{"compound": "PbSnS2", "system": "2D form", "method": "HSE06@PBE", "remark": "doubtful", "electron affinity [eV]": 3.16}
{"compound": "Zn2SnSiO6", "space_group": "R3", "method": "HSE06@PBE", "calculated band gap [eV]": 3.88}
{"compound": "Na5VF9", "space_group": "Pmc21", "method": "PBE+U", "energy of formation [eV/atom]": -3.02}
{"compound": "SiGe", "space_group": "R-3m", "method": "DFT-LDA", "elastic constant C33 [GPa]": 178.0, "elastic constant C44 [GPa]": 52.09}
{"compound": "InTaO4 (indium tantalate)", "space_group": "Cmmm", "method": "GGA-PBE", "longest distance from In to its first shell of neighbours [Å]": 2.272}
{"compound": "ordered Zr0.75Hf0.25O2", "space_group": "C2/c", "method": "GGA-PBE", "remark": "doubtful", "hole mass (harmonic mean over directions) [m_e]": 1.588}
{"compound": "E-phase TiNiSi", "method": "WC", "density of states within about 0.4 eV of the Fermi level [states/eV per atom]": 0.530}
{"compound": "Li4NiF7", "space_group": "Pmn21", "method": "r²SCAN", "net moment [μB/atom]": 0.00}
{"compound": "rhombohedral barium titanate", "system": "+0.8% (0001) biaxial strain", "method": "rigid-ion Morse (force field)", "remark": "doubtful", "energy relative to the unstrained cell [meV/atom]": 1.880, "mean in-plane stress, positive in tension [GPa]": 2.907}
{"compound": "ordered Ge0.5Si2.5N4", "space_group": "F-43m", "method": "GGA-PBEsol", "lattice constant a [Å]": 7.821, "density [g/cm³]": 4.514, "mean distance to the nearest neighbour [Å]": 1.835}
{"compound": "BaBPF10", "space_group": "P-62m", "method": "GGA-PBE", "remark": "doubtful", "hole mass (harmonic mean over directions) [m_e]": 7.382}
{"compound": "B4P2AsSb", "space_group": "Pmm2", "system": "+1% [001] uniaxial strain", "method": "MACE-MPA-0 (machine-learned potential)", "energy relative to the unstrained cell [meV/atom]": 0.575, "uniaxial stress, positive in tension [GPa]": 1.371}
{"compound": "ScAlO3", "space_group": "R-3c", "system": "at 20 GPa", "method": "GGA-PBEsol", "hole mass (harmonic mean over directions) [m_e]": 0.896}
{"compound": "Pd4Se", "space_group": "P-421c", "system": "-1% (001) biaxial strain", "method": "LAK", "density of states within about 0.2 eV of the Fermi level [states/eV per atom]": 0.453}
{"compound": "ZrAgGe", "space_group": "I4/mmm", "method": "GGA-PBEsol", "volume [Å³/atom]": 17.9}
{"compound": "ordered Ge0.25Si0.75", "space_group": "R3m", "system": "-1.5% (0001) biaxial strain", "method": "SevenNet-l3i5 (machine-learned potential)", "lowest optical phonon at the zone centre (negative if imaginary) [cm⁻¹]": 109.0}
{"compound": "TaNbAsP", "space_group": "Imm2", "system": "+3% (010) biaxial strain", "method": "PET-OMat-S (machine-learned potential)", "volume [Å³/atom]": 17.4}
{"compound": "La2CoAlO6", "space_group": "P4/mmm", "method": "GGA-PBEsol", "remark": "doubtful", "largest spin moment on one atom [μB]": 1.016}
{"compound": "Y2GaP3", "space_group": "P-6m2", "method": "GGA-PBEsol", "remark": "doubtful", "density of states within about 0.2 eV of the Fermi level [states/eV per atom]": 0.304}
{"compound": "AlCl3 (aluminum chloride)", "system": "2D form", "method": "GGA-PBE", "lowest optical phonon at the zone centre (negative if imaginary) [cm⁻¹]": 105.9}
{"compound": "ordered Hf0.5Zr0.5O2", "space_group": "Pc", "system": "-1% (001) biaxial strain", "method": "GLLB-SC", "mean electron mass [m_e]": 2.39}
{"compound": "RbHgBr3", "space_group": "Pm-3m", "method": "DFT-LDA", "calculated band gap [eV]": 0.00}
{"compound": "MgHgZnO3", "space_group": "P3m1", "method": "revPBE", "shear modulus (Hill average) [GPa]": 28.32, "Young's modulus (Hill average) [GPa]": 78.54, "elastic constant C11 [GPa]": 156.6, "elastic constant C12 [GPa]": 90.90, "elastic constant C13 [GPa]": 83.09, "elastic constant C33 [GPa]": 217.9}
{"compound": "ordered ZnS0.5Te0.5", "space_group": "R3m", "system": "(0001) plane strained biaxially by +1.6%, remaining dimensions unchanged", "method": "GGA-PBEsol", "mean distance to the nearest neighbour [Å]": 2.422, "shortest distance from Zn to its first shell of neighbours [Å]": 2.323, "longest distance from Zn to its first shell of neighbours [Å]": 2.638}
{"compound": "Cd4S2SeTe", "space_group": "P3m1", "system": "P3m1 order with 30% unlike pairs", "method": "GGA-PBEsol", "volume [Å³/atom]": 27.6}
{"compound": "ZnTeCl", "space_group": "P21/m", "method": "PBE+D3(BJ)", "remark": "doubtful: it relaxed to a cell whose proportions differ from the given one's by over 8%", "volume [Å³/atom]": 26.9}
{"compound": "Ga7AlN2As6", "space_group": "R3", "method": "GFN1-xTB (tight binding)", "bulk modulus [GPa]": 63}
{"compound": "TaHfC2", "space_group": "P-3m1", "method": "DFT-LDA", "energy of formation [eV/atom]": -0.40}
{"compound": "NiCuAl2", "space_group": "P4/mmm", "system": "+3% uniaxial strain along [001]", "method": "r²SCAN", "remark": "doubtful", "energy relative to the unstrained cell [meV/atom]": 2.674}
{"compound": "HfTiSi4", "space_group": "Amm2", "system": "-1.5% uniaxial strain along [001]", "method": "GGA-PBE", "calculated band gap [eV]": 0.00}
{"compound": "In2NSb", "space_group": "Cm", "method": "GGA-PBEsol", "calculated band gap [eV]": 0.00}
{"compound": "GaYN2", "space_group": "P-4m2", "method": "GGA-PBE", "hole mass (harmonic mean over directions) [m_e]": 1.463, "shear modulus (Hill average) [GPa]": 35.26, "Young's modulus (Hill average) [GPa]": 96.70, "elastic constant C11 [GPa]": 208.8, "elastic constant C12 [GPa]": 59.94}